DFT results

| Compound | Space group | System | Functional | E$_f$ [eV] |
|---|---|---|---|---|
| titanium tantalum aluminum carbide (Ti$_6$TaAlC$_4$) | No. 187 | neutral V$_\text{Ti}$ center (site 1 of 3), 48-atom cell, from the pure elements | PET-OMAD-S (machine-learned potential) | 5.36 |